Computed values

Calculations on Co incorporated on the Pd sublattice (next to 2 Au and 10 Pd) in Pd₇Au [No. 225] (1 in 28) with PBEsol (remark: doubtful) yield a substitution energy of 0.2 eV.

Calculations on Ge incorporated on the Al sublattice (8-fold site) in TiCo₂Al₃ [No. 123] (1 in 12) with HSE06 yield a density of states within about 0.4 eV of the Fermi level of 0.312 states/eV per atom.

With HSE06, we obtain for NbBC [No. 187] a density of states within about 0.4 eV of the Fermi level of 0.289 states/eV per atom and a highest zone-centre vibration of the computed cell of 878.9 cm⁻¹.

Calculations on NdPdGe₂ [No. 63] with HSE06 yield a theoretical band gap of 0.0 eV.

Calculations on the (110) face of LiSb₃O₄Cl₂ [No. 38] (3.7 Å film) with HSE06 yield a surface energy of 0.3 J/m².

Calculations on the (100) surface of LaIr2GaGe [P4/nmm] (12.6 Å film) with rev-vdW-DF2 yield a density of states within about 0.2 eV of the Fermi level of 0.555 states/eV per atom.

Calculations on the neutral Cu vacancy in TlCuMnSe₂ [No. 119] (25-atom cell) with optB88-vdW (remark: not the ground state) yield a net spin moment of the cell of 24 μB and a largest spin moment on one atom of 4.228 μB.

With r²SCAN+rVV10, we obtain for the (010) surface of NiSiSe [Pca21] (11.4 Å film) an ionization potential of 5.4 eV.

With BEEF-vdW, we obtain for Co incorporated on the Zn sublattice in chalcopyrite zinc silicon diphosphide [No. 122] (1 in 8) a net spin moment of the cell of 3.001 μB and a largest spin moment on one atom of 1.974 μB.

With r2SCAN, we obtain for N incorporated on the O sublattice in Ra₂YOsO₆ [No. 225] (1 in 18) (remark: not the ground state) a net spin moment of the cell of 5.985 μB and a largest spin moment on one atom of 1.557 μB.

With PBEsol, we obtain for the (11-20) face of Nb₃WC₄ [No. 166] (6.3 Å film) a work function of 4.2 eV.

With r2SCAN, we obtain for the (100) face of Au₅Ag [No. 65] (12.4 Å film) a surface energy of 1.0 J/m².

With r2SCAN, we obtain for Ag8SbAs2 [C2/m] a mean distance from As to its 8 nearest neighbours of 2.726 Å.

Calculations on the (110) surface of Ti2CrRh [P4/mmm] (8.5 Å film) with r2SCAN yield a mean distance to the nearest neighbour of 2.600 Å, a distance between the film's outermost nuclei of 6.600 Å and a shortest distance between two atoms of 2.560 Å.

Calculations on the (100) face of YRuSi [No. 129] (18.7 Å film) with HISS yield a work function of 3.7 eV.

Calculations on the (110) face of PtAgCu₂ [No. 123] (3.9 Å film) with PBEsol (remark: doubtful) yield a work function of 5.2 eV.

With HSE06, we obtain for KPdH [No. 63] a volume of 23 Å³ per atom.

Calculations on As incorporated on the Ge sublattice in L12 Ni₃Ge (12.5% As) with r2SCAN yield a lattice constant a of 3.534 Å, a mean distance from the doped site to its 12 nearest neighbours of 2.501 Å and a change in volume per atom of 0.126 %.

With r2SCAN, we obtain for In incorporated on the B sublattice in magnesium boronitride [No. 123] (1 in 8) a lattice constant a of 3.084 Å, a lattice constant c of 8.071 Å, a mean distance from the doped site to its 2 nearest neighbours of 1.922 Å and a change in volume per atom of 2.826 %.

With PET-OMat-S (machine-learned potential), we obtain for MgYSc₂Zn₄ [No. 166] a bulk modulus of 63 GPa.

Calculations on the (110) face of Pt₃Pd₂ [No. 139] (7.8 Å film) with r2SCAN yield a surface energy of 1.9 J/m².

With r2SCAN, we obtain for neutral Li at an interstitial site in LaNiO₃ [No. 74] (40-atom cell, from the pure elements) a defect formation energy of 0.3 eV.

Calculations on SrYPb6 [Fm-3m] with SCAN yield a volume of 29 Å³ per atom.

With PBEsol, we obtain for MgFe4Sn6 [I-42m] a net moment of 0.2 μB per atom.